Calculated properties

Within HSE06-D3(BJ)//r2SCAN+rVV10, the etch step (*O)SiF3 + HCl(g) → *OH + SiClF3(g) (HCl breaking the last Si-O back bond; once the site has reacted with 2 HF) on amorphous SiO2 with an OH coverage of 4.1 nm⁻² (at a site where one Si atom starts bonded to F at 1.57, F at 1.57, F at 1.57, O at 1.59 Å, 1.45 nm² cell) (remark: not checked against measurements; a better way to the gas may need less; one patch of a glass that a learned potential made; one site of one small amorphous model; the surface is metastable, as it has a lower form) is found to have an energy to desorb the gaseous product of 0.39 eV.

A Ga atom (bonded to 4 O; 2.94 Å from the defect) at interstitial H (charge -1; as a hydroxyl; nearest metals Zn at 2.3 Å, Ga at 2.5 Å, Zn at 2.8 Å, Ga at 2.9 Å and Ga at 3.2 Å) in amorphous InGaZnO4 was studied in HSE06 on r2SCAN geometries (remark: such values missed their lab check; a learned potential made the glass; it may ionize in a larger cell; metals trap two of the electrons, and in HSE06 such forms are almost never as stable as charge +1; includes a lasting rearrangement of the glass), where its ⁷¹Ga NMR quadrupolar coupling parameter C_Q equals -14.1 MHz.

Within harmonic transition-state theory on r2SCAN+rVV10//rev-vdW-DF2, the reaction of adsorbed cyclo[C(O)CHCHCHCHCHCHCH] with adsorbed O to adsorbed cyclo[C(O)CCHCHCHCHCHCH] and OH on Cu(111) (remark: the same calculation in rev-vdW-DF2 missed its lab check on barriers) is found to have a lg(kf/s⁻¹) at 200 °C, site-normalised, unit coverages of 0.9, a lg(kf/s⁻¹) at 300 °C, site-normalised, unit coverages of 3.1, a lg(kf/s⁻¹) at 400 °C, site-normalised, unit coverages of 4.6 and a log10 of the reverse rate constant in s⁻¹ at 300 °C, per site at unit coverages of 4.9.

hexafluorobutadiene adsorbed on hydroxylated monoclinic HfO2(-111), with 2.3 terminal OH, 2.3 bridging OH and 2.3 H2O per nm² (coverage 0.76 per nm², intact) was studied in r2SCAN+rVV10 (remark: at best metastable, as a reacted form is lower in r2SCAN+rVV10), where its Bader charge on the adsorbate (net, positive for electron loss) equals -0.04 e and its vacuum energy level shift on adsorption equals -0.25 eV.

pyridine adsorbed on Mo(110), with half a layer of O in threefold hollows (2×1) (coverage 0.89 per nm², intact) was studied in vdW-DF2 (remark: not checked against measurements), where its E_slab+ads − E_slab − E_ads,free equals -0.83 eV.

The T2 (I3) stacking fault on (0001) in InAs (space group P63mc, hexagonal) was studied in HSE06 on r2SCAN geometries, where its potential energy offset for electrons across the fault, cation-face side minus anion-face side equals -0.028 eV.

A free-standing (11-20) slab, 1.22 nm thick, of Ru (space group P63/mmc, hexagonal) (9 atomic layers, 300 K, current along [1-100]) was studied in DFT-r2SCAN (remark: not checked against measurements; magnetic here, unlike the bulk, perhaps spuriously; functionals differ widely on its moments), where its ballistic conductance per unit width equals 11.9 G₀/nm, its Sharvin conductance per unit cross section GSh/A equals 0.755 ×10¹⁵ S/m², its ballistic conductance per area normalized to the bulk value equals 0.537, its conductivity relative to bulk at the same constant relaxation time equals 0.217 and its percentage of ballistic conductance carried by majority-spin electrons equals 50 %.

Fe_{i} migration in diamond cubic Si (path: the lowest for long-range travel, charge 0) was studied in DFT-r2SCAN (remark: this method missed its lab check), where its migration energy Em at ΔV/V0 = -1.5% (hydrostatic) equals 0.786 eV, its migration energy Em at ΔV/V0 = +1.5% (hydrostatic) equals 0.673 eV, its minimum hopping barrier among orientations at ε_biaxial = -2% in the (001) plane equals 0.816 eV, its minimum hopping barrier among orientations at ε_biaxial = +2% in the (001) plane equals 0.627 eV, its minimum hopping barrier among orientations at ε = -1% under uniaxial stress σ ∥ [110] equals 0.741 eV and its minimum hopping barrier among orientations at ε = +1% under uniaxial stress σ ∥ [110] equals 0.693 eV.

Within PBE0-D3(BJ), the gas-phase reaction Pb(OEt)4 → Pb(OH)(OEt)3 + C2H4 (remark: not checked against measurements) is found to have an enthalpy change of the reaction at 298 K of 72.1 kJ mol⁻¹ and a molar reaction entropy Δ_rS_m at 298 K and 1 bar of 169 J/(mol K).

An In dopant on a Si site (In_{Si}) in β-Si3N4 (charge -1) was studied in DFT-HSE06 (remark: its small supercell probably lowers the symmetry), where its on-site force constant of In along the softest direction equals 21.1 eV/Å², its In self-force constant in the principal direction of intermediate stiffness equals 24.4 eV/Å² and its on-site force constant of In along the stiffest direction equals 29.6 eV/Å².

An ordered monolayer of the thiol C2H6S (R-SH → RS* + H*, R = ethyl, H* on a surface anion) on bare (0001) surface of α-Al2O3 (2.56 molecules per nm², 1 per cell) was studied in rev-vdW-DF2, where its average number of bonds between adsorbate and surface, Nb equals 1 per molecule and its bond distance between the adsorbate S and the surface Al equals 2.21 Å.

An O atom (bonded to 2 In, 1 Ga and 1 Zn at 1.96 to 2.16 Å) in amorphous mixed oxide of indium, gallium and zinc in the atomic proportions 1:2:1 (defect-free, quenched sample 2) was studied in DFT-r2SCAN (remark: such values missed their lab check; a learned potential made the glass), where its ¹⁷O quadrupole coupling constant (C_Q) equals 1.74 MHz and its quadrupolar asymmetry equals 0.80.